Computed values

According to r2SCAN, cubic CaAuBi has a density of 9.00 g/cc, an energy above the lowest-energy combination of other phases of -101 meV per atom, a cohesive energy E_c of 3.40 eV atom⁻¹ and a D(E_F) of 0.09 per eV per atom.
At the r2SCAN level, Ba3Sn2 in #96 shows a density of 5.36 g/cc, an energy above the lowest-energy combination of other phases of -3 meV per atom and a cohesive energy E_c of 3.31 eV atom⁻¹.
At the r²SCAN+rVV10 level, Fe5Ge2 in C2/m shows a density of 8.16 g/cc, an energy above the lowest-energy combination of other phases of 56 meV per atom, a cohesive energy E_c of 4.71 eV atom⁻¹ and a D(E_F) of 0.52 per eV per atom.
At the r2SCAN level, chalcopyrite BeSnP2 shows a density of 3.96 g/cc, an energy above the lowest-energy combination of other phases of 5 meV per atom and a cohesive energy E_c of 3.75 eV atom⁻¹.
At the r2SCAN level, Mn2AlC in #194 shows a density of 5.47 g/cc, an energy above the lowest-energy combination of other phases of -6 meV per atom, a cohesive energy E_c of 4.62 eV atom⁻¹ and a D(E_F) of 0.33 per eV per atom.
At the r²SCAN+rVV10 level, Ag2GaBSe4 in #1 shows a density of 5.92 g/cc, an energy above the lowest-energy combination of other phases of 24 meV per atom and a cohesive energy E_c of 3.63 eV atom⁻¹.
At the r2SCAN level, Ag5Zn4Al in #123 shows a density of 8.80 g/cc, an energy above the lowest-energy combination of other phases of 28 meV per atom, a cohesive energy E_c of 2.40 eV atom⁻¹ and a D(E_F) of 0.23 per eV per atom.
According to r2SCAN, Mg2NCl in #166 has a density of 2.92 g/cc, an energy above the lowest-energy combination of other phases of 5 meV per atom and a cohesive energy E_c of 3.76 eV atom⁻¹.
According to r2SCAN, KSbP2S6 in #4 has a density of 2.69 g/cc, an energy above the lowest-energy combination of other phases of -25 meV per atom and a cohesive energy E_c of 3.37 eV atom⁻¹.
According to r²SCAN+rVV10, ClF3 in Pnma has a density of 2.78 g/cc, an energy above the lowest-energy combination of other phases of -63 meV per atom and a cohesive energy E_c of 1.73 eV atom⁻¹. As measured, it has a density of 2.53 g/cm³ (solid, 153 K).
At the r2SCAN level, ScNi5 in #191 shows a density of 7.50 g/cc, an energy above the lowest-energy combination of other phases of 14 meV per atom, a cohesive energy E_c of 4.81 eV atom⁻¹ and a D(E_F) of 0.71 per eV per atom.
According to r2SCAN, CaAl2Si2 in #164 has a density of 2.37 g/cc, a cohesive energy E_c of 4.08 eV atom⁻¹ and a D(E_F) of 0.092 per eV per atom.
At the r2SCAN level, Ni3Cu2Ga in #123 shows a density of 9.24 g/cc, an energy above the lowest-energy combination of other phases of 45 meV per atom, a cohesive energy E_c of 4.24 eV atom⁻¹ and a D(E_F) of 0.57 per eV per atom.
At the r2SCAN level, ReCo2 in Fd-3m shows a density of 14.20 g/cc, an energy above the lowest-energy combination of other phases of 75 meV per atom, a cohesive energy E_c of 5.59 eV atom⁻¹ and a D(E_F) of 0.71 per eV per atom.
According to r2SCAN, LaCu3Ru4O12 in Im-3 has a density of 7.37 g/cc, an energy above the lowest-energy combination of other phases of 9 meV per atom, a cohesive energy E_c of 5.11 eV atom⁻¹ and a D(E_F) of 0.37 per eV per atom.
At the r2SCAN level, BaAl2H8 in #166 shows a density of 2.28 g/cc, an energy above the lowest-energy combination of other phases of 39 meV per atom and a cohesive energy E_c of 2.80 eV atom⁻¹.